{"compound": "MoAs2", "space_group": "#36", "method": "r2SCAN meta-GGA", "enthalpy of formation [eV atom⁻¹]": -0.25}
{"compound": "Cu2CdGeTe4", "space_group": "I-42m", "system": "Ca substituting for Cd, 1 in 4", "method": "HSE06 hybrid DFT", "remark": "doubtful", "calculated largest spacing between adjacent energy levels near the Fermi level [eV]": 0.815}